First-principles data

SiC (space group Pnnm) by r2SCAN -> DOS effective mass of electrons m_de 0.60 m0, density of states effective mass of holes m_dh 1.97 m0, smallest splitting between the lowest and next conduction bands near the conduction band minimum 0.50 eV, lightest principal electron mass 0.28 m0, electron effective mass in the heaviest direction 0.44 m0, absolute CBM offset between spin channels 0.00 eV; vs measured: SiC (α, P63mc): electron mass = 0.6 m_e (averaged effective mass)